DFT results

When Co in an interstitial position in B-niobium pentoxide [C2/c, #15] is calculated with r²SCAN, the shortest Co–O separation, defect charge +7 is 1.76 Å, the shortest Co–O separation, defect charge +5 is 1.74 Å, the shortest Co–O separation, defect charge +4 is 1.79 Å, the shortest Co–O separation, defect charge +3 is 1.87 Å, the shortest Co–O separation, defect charge +2 is 1.92 Å and the shortest Co–O separation, defect charge +1 is 1.96 Å.
When Co in an interstitial position in ordered inverse spinel zinc orthostannate [P4122, #91] is calculated with r²SCAN, the shortest Co–O separation, defect charge +1 is 2.09 Å.